Lithium incorporated on the indium sublattice in bixbyite In2O3 (charge state -2, C2 symmetry) was studied in DFT-r2SCAN, where its ⟨d(Li–O)⟩ over 2 O neighbors of the defect Li equals 2.045 Å and its net spin magnetic moment equals 0 Bohr magnetons.